{"compound": "TaSnTe₄", "system": "nanosheet, +3% in-plane biaxial strain", "method": "DFT-PBE", "density of states within about 0.2 eV of the Fermi level [states/eV per atom]": 0.352, "energy relative to the unstrained cell [meV/atom]": 14.62, "mean in-plane stress, positive in tension [N/m]": 1.436}
{"compound": "monoclinic Mn₂Fe₂Co", "space_group": "#8", "method": "DFT-PBEsol", "density of states within about 0.2 eV of the Fermi level [states/eV per atom]": 1.477, "spin polarisation near the Fermi level [%]": -10.79, "largest spin moment on one atom [μB]": 1.033}
{"compound": "rhombohedral GeSi₃C", "space_group": "#160", "system": "biaxially strained by +1.2% in the (0001) plane", "method": "rev-vdW-DF2", "density of states within about 0.2 eV of the Fermi level [states/eV per atom]": 0.056, "energy relative to the unstrained cell [meV/atom]": 2.949, "mean in-plane stress, positive in tension [GPa]": 2.359}
{"compound": "BaSiO2S", "space_group": "P4/mmm", "method": "DFT-PBEsol", "remark": "doubtful", "density of states within about 0.2 eV of the Fermi level [states/eV per atom]": 0.132}
{"compound": "WAsF", "space_group": "P-6m2", "method": "LAK", "density of states within about 0.2 eV of the Fermi level [states/eV per atom]": 0.706}
{"compound": "cubic LuYOsCu", "space_group": "#216", "system": "at the lattice parameters of LuYOsAg", "method": "DFT-PBE", "density of states within about 0.2 eV of the Fermi level [states/eV per atom]": 0.596, "mean Fermi velocity [10⁵ m/s]": 5.215}
{"compound": "cubic tin monophosphide (SnP)", "space_group": "#216", "method": "DFT (LDA)", "density of states within about 0.2 eV of the Fermi level [states/eV per atom]": 0.997, "mean Fermi velocity [10⁵ m/s]": 4.973, "energy relative to the P-3m1 structure [meV/atom]": 263.7}
{"compound": "tetragonal niobium dioxide (NbO₂)", "space_group": "#141", "method": "DFT-PBEsol", "density of states within about 0.2 eV of the Fermi level [states/eV per atom]": 0.246}
{"compound": "Cd2Sn2S3Te", "space_group": "Pmmm", "method": "revPBE+SOC", "density of states within about 0.2 eV of the Fermi level [states/eV per atom]": 0.201}
{"compound": "orthorhombic SnCd₂Se₂Te", "space_group": "#71", "system": "at the lattice parameters of SnGe₂Se₂Te", "method": "TPSS", "density of states within about 0.2 eV of the Fermi level [states/eV per atom]": 0.199}
{"compound": "tetragonal MgAl₄", "space_group": "#139", "method": "DFT-r2SCAN", "remark": "doubtful", "density of states within about 0.2 eV of the Fermi level [states/eV per atom]": 0.363}
{"compound": "tetragonal RhCoAl₂", "space_group": "#123", "system": "uniaxial [100] strain of -1.5%", "method": "DFT-PBEsol", "density of states within about 0.2 eV of the Fermi level [states/eV per atom]": 0.377, "mean Fermi velocity [10⁵ m/s]": 3.689}
{"compound": "Mo₂ReS₅Se", "system": "nanosheet, ε_xx = +2%, other strain components zero, x ∥ shortest lattice vector", "method": "DFT-PBEsol", "density of states within about 0.2 eV of the Fermi level [states/eV per atom]": 0.435, "energy relative to the unstrained cell [meV/atom]": 3.032, "uniaxial stress, positive in tension [N/m]": 1.879}
{"compound": "hexagonal AlNbSe₂Te₂", "space_group": "#187", "method": "DFT-r2SCAN", "density of states within about 0.2 eV of the Fermi level [states/eV per atom]": 1.072}
{"compound": "cubic scandium nitride", "method": "TPSS", "density of states within about 0.2 eV of the Fermi level [states/eV per atom]": 0.019}
{"compound": "tetragonal Ni₂NH", "space_group": "#115", "system": "P = 16 GPa", "method": "DFT-r2SCAN", "remark": "doubtful", "density of states within about 0.2 eV of the Fermi level [states/eV per atom]": 0.157}
{"compound": "tetragonal yttrium dicarbide", "space_group": "#139", "method": "DFT-r2SCAN", "density of states within about 0.2 eV of the Fermi level [states/eV per atom]": 0.249, "mean Fermi velocity [10⁵ m/s]": 9.603}
{"compound": "Fe2Pt3Ni3", "space_group": "P-4m2", "method": "DFT-PBEsol", "remark": "doubtful", "density of states within about 0.2 eV of the Fermi level [states/eV per atom]": 0.885}
{"compound": "HfMoS₄", "system": "nanosheet, at the lattice parameters of TiMoS₄", "method": "DFT-PBE", "density of states within about 0.2 eV of the Fermi level [states/eV per atom]": 0.505}
{"compound": "cubic TiAg", "space_group": "#221", "system": "at the lattice parameters of LuAg", "method": "DFT-PBEsol", "density of states within about 0.2 eV of the Fermi level [states/eV per atom]": 1.214, "mean Fermi velocity [10⁵ m/s]": 2.557, "spin polarisation near the Fermi level [%]": 25.97, "largest spin moment on one atom [μB]": 0.881}
{"compound": "rhombohedral Hf₄C₃N", "space_group": "#166", "system": "biaxially strained by +1.2% in the (112̄0) plane", "method": "DFT-PBE", "density of states within about 0.2 eV of the Fermi level [states/eV per atom]": 0.149}
{"compound": "hexagonal Hf₃Bi₂S₃", "space_group": "#189", "method": "DFT-PBEsol", "density of states within about 0.2 eV of the Fermi level [states/eV per atom]": 0.241}
{"compound": "orthorhombic NbZr₂O₆", "space_group": "#71", "method": "DFT-PBE", "density of states within about 0.2 eV of the Fermi level [states/eV per atom]": 0.658}
{"compound": "PtCuAl4", "space_group": "P4/mmm", "method": "DFT-PBE", "density of states within about 0.2 eV of the Fermi level [states/eV per atom]": 0.359}